F on O's site in amorphous In-Ga-Zn oxide (In:Ga:Zn = 2:1:2), at an O site originally bonded to Zn at 2.03 Å, Zn at 2.08 Å, In at 2.11 Å, In at 2.25 Å, Fermi level at the conduction band minimum, against ½F2 and ½O2; HISS (remark: a learned potential made the glass; not checked against measurements; one site in one model); charged-state formation energy (q = -1) -0.13 eV
fivefold-coordinated site on the α-AlF3 (01-12) surface, ligand transfer F* + BCl3 → Cl* + BFCl2, which hands Cl to a top Al atom (originally bonded to 5 F), 1.92 nm² supercell; RPBE//r2SCAN+rVV10 (remark: r2SCAN+rVV10 missed its lab check on barriers; a lower path may exist; the saddle may be that of another motion); reaction barrier with respect to the adsorbed reactant 0.42 eV; transition-state energy vs. reactants at infinite separation 0.58 eV; reverse barrier from the adsorbed products -0.04 eV
anatase TiO2 with 7 Ti replaced by Ge in a supercell of 8 formula units, stress-free P-42m structure, single quasirandom configuration, ideal anatase frame with a ≤ b, single-domain state at fixed strain and 0 K; r2SCAN+rVV10 with PBEsol's Born charges and ε∞ (remark: this method missed its lab check); mean static relative permittivity 12.2; a-axis static dielectric constant 13.6; static relative permittivity along the b axis 13.6; static relative permittivity along the c axis 9.29
adsorbed layer of atomic carbon on NiSi(010) (Ni/Si-terminated, cell axes b < a < c), supercell area of 1.16 nm²; rev-vdW-DF2 (remark: not checked against measurements; the surface itself rearranges); adsorbate formation energy averaged over the layer, 8.7 nm⁻², with chemical potentials set by CH4(g) and H2(g) 2.31 eV; adsorbate formation energy averaged over the layer, 10.4 nm⁻², with chemical potentials set by CH4(g) and H2(g) 2.39 eV; adsorbate formation energy averaged over the layer, 11.3 nm⁻², with chemical potentials set by CH4(g) and H2(g) 2.47 eV
gas-phase abstraction pathway from BBr3 + H to BBr2 + HBr; PBE0-D3(BJ)//ωB97X-D3(BJ); enthalpy change of the reaction at 298 K 52.6 kJ/mol
gas-phase dissociative electron attachment e⁻ + SiCpH3 → SiCpH2⁻ (rearranged) + H; CCSD(T)//ωB97X-D3(BJ) (remark: not checked against measurements); thermochemical onset at 0 K 2.29 eV
Ti(OH)(H2O)5²⁺ (aq), octahedral, S = 1/2; B3LYP-D4/C-PCM with 12 explicit outer waters; mean titanium–oxygen distance for coordinated OH⁻ 1.861 Å; mean bond length ⟨Ti–O_w⟩ 2.145 Å; average number of solute–outer water hydrogen bonds with the solute as donor 10.3; average hydrogen-bond number ⟨N_HB⟩ (donor: outer waters, acceptor: solute) 1.7
amorphous phase of In-Ga-Zn-O with 1:3:2 cation stoichiometry, O atom (neighbours Zn at 1.89 Å (which has 4 O), In at 2.03 Å (6 O), In at 2.18 Å (5 O)), non-defective cell, melt-quench realization 1, spectrum broadened by 1 eV, photon energies calibrated using the experimental ZnO peak; r2SCAN with half a core hole (remark: not checked against measurements; a learned potential made the glass); O K-edge XAS peak cross-section (1st of 5 peaks) 0.93 Mb; O K-edge XANES peak height (absolute cross section, 2nd of 5 peaks) 0.86 Mb; O K-edge NEXAFS cross section at the 3rd of 5 maxima 0.76 Mb; absolute height of the 4th of 5 oxygen K-edge XAS peaks 0.96 Mb; absolute height of the 5th of 5 oxygen K-edge XAS peaks 0.41 Mb